Within r2SCAN+rVV10, C4H14F5N2Sc (Ibam) is found to have a specific heat cv at 298 K of 1.14 J/g·K.